DFT results

With HISS, we obtain for an O vacancy near the nitrided SiO2/4H-SiC interface (polar faces) (5.6 Å into the amorphous SiO2 from interface 1, the Si face, (0001), of 4H-SiC against nitrided SiO2, total charge 0, reaction: Si-Si + HF → Si-F + H-Si) (remark: one path at one site in one model; an end point may not be fully relaxed; may include a change elsewhere in the stack; not checked against measurements) a total-energy change from initial to final state of -2.79 eV.